Simulation summary

[r2SCAN] Sr7Cu16VSi8Se32 [P1], (1-11) surface: surface energy γ = 0.2 J/m2
[r2SCAN+rVV10] tetragonal Ag2HgSnTe4 [I-4, no. 82], (2 1 3) facet: surface energy γ = 0.4 J/m2
[r2SCAN] Heusler YAg2In, (1 1 1) facet: surface energy γ = 1.2 J/m2
[r2SCAN+rVV10] hexagonal K6Na3AlSb4 [P63/mmc, no. 194], (10-12) facet (remark: may be polar): surface energy γ = 0.4 J/m2
[r2SCAN+rVV10] orthorhombic Zr3O3N2 [Cmcm, no. 63], (0 1 0) facet: surface energy γ = 1.4 J/m2
[r2SCAN+rVV10] La2Te2S [Pnma], (100) surface: surface energy γ = 0.7 J/m2
[r2SCAN] Zr6Sb2N [Amm2], (102) surface: surface energy γ = 1.1 J/m2
[r2SCAN+rVV10] cubic AgSe2 [Pa-3, no. 205], (2 1 0) facet: surface energy γ = 0.6 J/m2
[r2SCAN] triclinic Hf14ZrOsO32 [P1, no. 1], (0 1 -2) facet (remark: may be polar): surface energy γ = 1.6 J/m2
[r2SCAN] tetragonal ZnBeO2 [I-42d, no. 122], (1 0 2) facet: surface energy γ = 1.3 J/m2
[r2SCAN] CdBeS2 [Pna21], (010) surface: surface energy γ = 0.5 J/m2
[r2SCAN+rVV10] alpha-WSi2, (1 0 1) facet: surface energy γ = 2.6 J/m2
[r2SCAN] rhombohedral YZrCo7 [R-3m, no. 166], (10-14) facet: surface energy γ = 2.2 J/m2
[r2SCAN] orthorhombic Li2TaO3 [Immm, no. 71], (1 0 5) facet: surface energy γ = 1.0 J/m2
[r2SCAN] Y2Co2Al [Immm], (013) surface: surface energy γ = 1.4 J/m2
[r2SCAN] monoclinic HfSi2O6 [C2/c, no. 15], (0 1 1) facet: surface energy γ = 1.5 J/m2
[r2SCAN+rVV10] rhombohedral CdAlSbTe [R3m, no. 160], (01-15) facet (remark: may be polar): surface energy γ = 0.7 J/m2
[r2SCAN+rVV10] Y4PtSe3 [I4/mmm], (001) surface: surface energy γ = 0.9 J/m2
[r2SCAN] Ti2NbMo2 [R-3m], (10-14) surface: surface energy γ = 2.5 J/m2
[r2SCAN] YMgCo2Ni2 [Imm2], (031) surface: surface energy γ = 1.8 J/m2
[PBEsol] cubic ScB12, (1 0 0) facet: surface energy γ = 2.7 J/m2
[r2SCAN+rVV10] monoclinic In31RuTe16Se32 [Cm, no. 8], (0 0 1) facet (remark: may be polar): surface energy γ = 0.5 J/m2
[r2SCAN+rVV10] Li3Sb17S27 [P1], (10-1) surface (remark: perhaps lowered by a distortion): surface energy γ = 0.4 J/m2
[r2SCAN+rVV10] triclinic Au3Al(NO2)4(NO3)16 [P-1, no. 2], (-1 1 1) facet: surface energy γ = 0.3 J/m2
[r2SCAN] LiTi2Al3 [P4/mmm], (001) surface: surface energy γ = 0.9 J/m2
[r2SCAN] β-SrSi2 [I41/amd, no. 141], (1 1 0) facet: surface energy γ = 0.7 J/m2
[r2SCAN+rVV10] orthorhombic PbGeS2 [Pmc21, no. 26], (0 1 0) facet: surface energy γ = 0.5 J/m2
[RPBE] orthorhombic Pd6Au5Bi [Immm, no. 71], (0 1 1) facet: surface energy γ = 0.8 J/m2
[r2SCAN] tetragonal Zr2TiO6 [P42/mnm, no. 136], (1 1 0) facet: surface energy γ = 0.8 J/m2
[r2SCAN] orthorhombic LiIrO3 [Pmma, no. 51], (0 1 0) facet: surface energy γ = 1.5 J/m2
[r2SCAN] orthorhombic Hf3Zr2Ge3 [Cmcm, no. 63], (0 1 1) facet: surface energy γ = 1.9 J/m2
[r2SCAN] CaYAlO4 [Cmcm], (021) surface: surface energy γ = 1.5 J/m2